epsilon-MoO₃, N_O center (site 2 of 3), 1 in 24 by r2SCAN+rVV10 => ΔE_sub 4.53 eV
HfTiGe₂Si₂ [F222] by AM05 (remark: doubtful: it includes the strain energy of another functional's geometry) => ΔE_f -0.56 eV/atom
Pt₃NiAl₆ [P3m1], (112̄0) face, 6.2 Å film by GGA-PBEsol => mean NN distance 2.476 Å, slab thickness d between the centres of the outermost atoms 4.306 Å, shortest nearest-neighbor distance 2.375 Å
RuPdGe₂ [Pmn2₁], (010) face, 17.4 Å film by HSE03 => work function 4.82 eV